Computed values

- Al2O3(0001) (α phase, hydroxylated, terminal OH: 5.1 nm⁻², bridging OH: 5.1 nm⁻²), intact adsorbed acetic acid, coverage 0.73 per nm²: r2SCAN on r2SCAN+rVV10 geometries (remark: a bond of the surface opens) adsorption-induced vacuum level shift ΔE_vac (relative to the surface without adsorbate) -0.91 eV
- 3C-carborundum, Si-site Mn (Mn_Si), net spin 2 μB at charge +1 and 3 μB at charge 0: HISS + one-dimensional multiphonon theory with HSE06 coupling (remark: from an extrapolated curve; other routes probably dominate; such values missed their lab check badly, and real capture can be far faster) σ_n (direct multiphonon, 300 K, q = +1) 1.4e-19 cm²
- amorphous multicomponent oxide with In, Ga and Zn cations in a mole ratio of 2:1:2, O atom (bonded to 2 In and 2 Zn; 2.92 Å from the defect) at interstitial H (charge +1; as a hydroxyl; nearest metals Zn at 2.4 Å, Zn at 2.5 Å, Zn at 2.5 Å, In at 2.6 Å and In at 3.0 Å): LAK on r2SCAN geometries (remark: such values missed their lab check; a learned potential made the glass; includes a lasting rearrangement of the glass) ¹⁷O quadrupole coupling constant (C_Q) 1.87 MHz
- cubic aluminium arsenide in F-43m, #216, As recoil, bonded to 4 Al, 144-atom cell at 0 K, kicked about 3° off [100], 52° from pointing at a bonded neighbour, on a line that passes 1.9 Å from the Al atom 4.3 Å ahead, one trajectory after a recoil of 13.1 eV: r2SCAN molecular dynamics recoil atom displacement after 6.91 fs 0.40 angstrom, recoil atom displacement after 8.91 fs 0.51 angstrom, recoil atom displacement after 13.05 fs 0.73 angstrom, recoil atom displacement after 19.72 fs 1.06 angstrom, recoil atom displacement after 27.12 fs 1.39 angstrom, recoil atom displacement after 41.44 fs 1.94 angstrom
- reaction Si2H6* + Cl* → SiH3SiH2* + HCl* on Si-terminated PtSi(011) (axes b < a < c) precovered with 6.3 Cl per nm², 1.58 nm² cell: harmonic transition-state theory on RPBE//rev-vdW-DF2 (remark: the barrier may be too high, as the path starts above the reactants' lowest state; the surface itself rearranges; the layer rearranges into a higher form than its reference, and a lower one may exist) log10 of the reverse rate coefficient in s⁻¹ per surface site at 300 °C, for unit coverages of the reacting species -2.4
- monoclinic hafnium dioxide in P2_1/c, #14, defect pair of an O vacancy and a H interstitial defect (V_O–H_i), on the O site with 3 Hf neighbours at a mean 2.08 Å, net spin 1 μB at charge +2 and 0 μB at charge +1, in a metastable form at charge +1: DD-r2SCAN (remark: one charge is never the lowest (negative U); the pair isn't bound at some charges) (+2/+1) defect level above the top of the valence band 4.50 eV, (+2/+1) defect level below the bottom of the conduction band 2.08 eV
- gas-phase ligand exchange Ir(acac)(cod) + AlCl3 → Ir(cod)Cl + Al(acac)Cl2, acac: acetylacetonate, cod: 1,5-cyclooctadiene: transition-state theory with Eckart tunneling on r2SCAN-D4//ωB97X-D3(BJ) (remark: not checked against measurements; a lower saddle may exist; overstated, as the saddle lies below the reactants) log₁₀[k_∞(100 °C)/(cm³ molec⁻¹ s⁻¹)] -14.1, log₁₀[k_∞(200 °C)/(cm³ molec⁻¹ s⁻¹)] -14.4, log₁₀[k_∞(300 °C)/(cm³ molec⁻¹ s⁻¹)] -14.6, log₁₀[k_∞(400 °C)/(cm³ molec⁻¹ s⁻¹)] -14.7
- SiFCH3 adsorbed on Si-terminated Mo5Si3(110): r2SCAN+rVV10//rev-vdW-DF2 (remark: the same calculation in rev-vdW-DF2 missed its lab check) reaction energy of formation from gaseous CH4, SiH4, HF and H2 -1.95 eV
- first intermediate along the pathway for aqueous Si–O cleavage by H3PO4 in SiO2 modeled as the Si(OSiH3)(OH)2-OSiH3 cluster, 2 further explicit waters, etchant at 1 mol/L, associative path; at this point: adduct: B3LYP-D4/C-PCM Si-O bond distance (bond to the leaving group) 1.714 angstrom
- t-ZrO2 (101) slab in vacuum (P42/nmc, 6 cation layers), indexed on a 3.6 × 3.6 × 5.2 Å cell, bare, doped with 1 N for O and 1 F for O per 45 Å² cell, dopants in the middle layers: r2SCAN+rVV10 (remark: not checked against measurements) solution energy of N taking up HF and NH3 and giving off H2O 1.878 eV per N, abs. change in face-to-face E_vac offset (doped vs. undoped) 0.19 eV
- tetragonal ordered In0.5Al0.5P in P-4m2, #115, In-site Ga (Ga_In): DD-RSH-CAM shortest Ga–P bond length, q = 0 2.40 angstrom, distance of the Ga atom from the lattice site, charge 0 0.00 angstrom
- quartz (silicon dioxide) in P3_221, #154, defect pair of O-site C and a Li interstitial defect (C_O–Li_i), charge -1, atom: C with 3 Si at 1.75 to 1.77 Å, part of the defect: PBEsol ΔSCF on r2SCAN geometries (remark: such values missed their lab check) C 1s core-level binding energy shift relative to substitutional C on the Si site in charge state 0 -10.95 eV
- thermal ALD of Ru on Ru(10-15) from Ru(Me-amd)2(CO)2, then O2, doses: 10 Pa for 2 s then 100 Pa for 10 s, with 5 s purges, Me-amd: N,N'-dimethylacetamidinate: a mean-field microkinetic model on RPBE//rev-vdW-DF2 (worse than guessing on published processes) (remark: this model missed its lab check; every site acts as a step edge in the model; the precursor already loosens a ligand as it lands; the model has no sink for the precursor's carbon, so any that stays limits growth; no sign that the precursor is stable; saturation is unsure, as dense layers rebuild the surface) upper bound of the ALD temperature window, 50–400 °C scan 225 °C
- amorphous multicomponent oxide with In, Ga and Zn cations in a mole ratio of 1:1:2, O atom (of a hydroxyl; neighbours Zn at 1.94 Å (which has 4 O), Zn at 2.07 Å (4 O), In at 2.30 Å (6 O); H at 0.985 Å; 0.99 Å from the defect) at an O vacancy holding two H (charge +2; as one H on metal and a hydroxyl; the missing O was bonded to 2 In and 2 Zn; nearest metals Zn at 1.9 Å, In at 2.2 Å, In at 2.5 Å, Zn at 2.6 Å and Ga at 3.3 Å): LAK on r2SCAN geometries (remark: such values missed their lab check; a learned potential made the glass) ¹⁷O quadrupole coupling constant (C_Q) -4.84 MHz, electric field gradient asymmetry parameter 0.38
- cubic diamond (carbon), substitutional Os (Os_C), charge -1, spin 1/2, about C3v symmetry, nucleus: Os with 12 C at 1.82 to 2.59 Å, part of the defect and with the most spin: HSE spin density integrated over the atom's Voronoi cell 0.288 electrons, local s-channel spin population (PAW-sphere projection) 0.021 electrons, integrated p spin density inside the atomic PAW sphere 0.032 electrons, d-orbital spin population in the atom's PAW sphere 0.197 electrons, f-projected spin magnetization within the atom's PAW sphere 0.001 electrons
- CF2 on Ge(111) terminated by one Cl atom per surface Ge atom, coverage 0.80 per nm², intact: RPBE-D3//r2SCAN+rVV10 (remark: not checked against measurements; at best metastable, as a reacted form is lower in r2SCAN+rVV10) adsorbate binding energy E_b (more negative = stronger binding) -0.09 eV